According to r2SCAN, a (101)-oriented surface of YNi$_2$Si in Pnma (top layer Y, then Y and Si) has a specific surface energy of 1.52 J/m².